First-principles data

Q: What does N12 give for RbPbBi in P6$_3$mc?
A: The shear modulus (VRH average) is 8.44 GPa, the E$_{VRH}$ is 21.48 GPa, the elastic stiffness constant C$_{11}$ is 28.49 GPa, the elastic stiffness constant C$_{12}$ is 12.26 GPa and the elastic stiffness constant C$_{13}$ is 10.08 GPa.

Task: estimate the rev-vdW-DF2 result for TiSHCl in R3m.
Answer: shear modulus (VRH average) 30.36 GPa, E$_{VRH}$ 76.04 GPa, elastic stiffness constant C$_{11}$ 193.7 GPa, elastic stiffness constant C$_{12}$ 56.73 GPa and elastic stiffness constant C$_{13}$ 9.13 GPa

Task: estimate the CHGNet 0.3.0 (machine-learned potential) result for KYS2 in R-3m.
Answer: shear modulus (VRH average) 14.32 GPa, E$_{VRH}$ 38.36 GPa, elastic stiffness constant C$_{11}$ 61.67 GPa, elastic stiffness constant C$_{12}$ 28.08 GPa, elastic stiffness constant C$_{13}$ 30.77 GPa and elastic stiffness constant C$_{33}$ 55.04 GPa

Q: What does PBEsol give for SrCoSb in P6$_3$/mmc?
A: The shear modulus (VRH average) is 27.20 GPa, the E$_{VRH}$ is 71.49 GPa, the elastic stiffness constant C$_{11}$ is 127.1 GPa, the elastic stiffness constant C$_{12}$ is 81.20 GPa, the elastic stiffness constant C$_{13}$ is 34.43 GPa and the elastic stiffness constant C$_{33}$ is 71.83 GPa.

Q: What does rev-vdW-DF2 give for NaCl-type SnSe (Pmmn before relaxation)?
A: The shear modulus (VRH average) is 30.45 GPa, the E$_{VRH}$ is 76.19 GPa, the relative energy E$_{rel}$ (reference: Cmcm structure) is -6.54 meV/atom, the Voigt-Reuss-Hill Poisson ratio ν$_{VRH}$ is 0.251, the aggregate compressional wave velocity V$_P$ is 3.910 km/s and the transverse sound velocity v$_t$ of the polycrystalline aggregate is 2.254 km/s.
When SnSe (Pnma) is measured, the transverse speed of sound is 1250 m/s, or 1.25 km/s (ultrasonic pulse echo). When SnSe (α, Pnma) is measured, the shear modulus is 16 GPa, the Young's modulus is 39 GPa, the Poisson's ratio is 0.22 and the longitudinal speed of sound is 2717 m/s.

Task: estimate the MACE-MPA-0 (machine-learned potential) result for Fe5MnPd4 in Cmmm.
Answer: shear modulus (VRH average) 65.53 GPa, E$_{VRH}$ 171.4 GPa, Voigt-Reuss-Hill Poisson ratio ν$_{VRH}$ 0.308, aggregate compressional wave velocity V$_P$ 5.064 km/s, transverse sound velocity v$_t$ of the polycrystalline aggregate 2.669 km/s and elastic Debye temperature θ$_D$ 371.2 K

Task: estimate the BEEF-vdW result for Y$_2$CI$_2$ in P$\bar{3}$m1.
Answer: shear modulus (VRH average) 15.38 GPa, E$_{VRH}$ 38.98 GPa, elastic stiffness constant C$_{11}$ 104.6 GPa, elastic stiffness constant C$_{12}$ 29.21 GPa and elastic stiffness constant C$_{13}$ 5.20 GPa

Q: What does PET-MAD-S 1.6 (machine-learned potential) give for Cd$_4$Mg$_3$S$_6$Se in R3m?
A: The shear modulus (VRH average) is 16.84 GPa, the E$_{VRH}$ is 46.02 GPa, the elastic stiffness constant C$_{11}$ is 85.54 GPa, the elastic stiffness constant C$_{12}$ is 45.78 GPa, the elastic stiffness constant C$_{13}$ is 40.27 GPa and the elastic stiffness constant C$_{33}$ is 93.22 GPa.

Q: What does PET-OMat-S (machine-learned potential) give for Mg$_3$CdHfO$_6$ in R3m?
A: The shear modulus (VRH average) is 41.96 GPa, the E$_{VRH}$ is 112.2 GPa, the elastic stiffness constant C$_{11}$ is 197.0 GPa, the elastic stiffness constant C$_{12}$ is 106.1 GPa, the elastic stiffness constant C$_{13}$ is 59.27 GPa and the elastic stiffness constant C$_{33}$ is 194.8 GPa.

Task: estimate the PBEsol result for HgCd$_2$SSe$_2$ in Cm.
Answer: shear modulus (VRH average) 15.51 GPa, E$_{VRH}$ 42.51 GPa, Voigt-Reuss-Hill Poisson ratio ν$_{VRH}$ 0.370, aggregate compressional wave velocity V$_P$ 3.465 km/s, transverse sound velocity v$_t$ of the polycrystalline aggregate 1.572 km/s and elastic Debye temperature θ$_D$ 175.6 K

Task: estimate the PET-OMat-S (machine-learned potential) result for Sc$_2$CrAu$_9$ in P4/mmm.
Answer: shear modulus (VRH average) 15.56 GPa, E$_{VRH}$ 44.82 GPa, elastic stiffness constant C$_{11}$ 144.2 GPa, elastic stiffness constant C$_{12}$ 117.4 GPa, elastic stiffness constant C$_{13}$ 112.7 GPa and elastic stiffness constant C$_{33}$ 146.2 GPa

Q: What does r²SCAN give for Pb$_3$ZnSe$_2$Te$_2$ in Pmm2?
A: The shear modulus (VRH average) is 17.84 GPa, the E$_{VRH}$ is 45.36 GPa, the Voigt-Reuss-Hill Poisson ratio ν$_{VRH}$ is 0.271, the aggregate compressional wave velocity V$_P$ is 2.786 km/s and the transverse sound velocity v$_t$ of the polycrystalline aggregate is 1.560 km/s.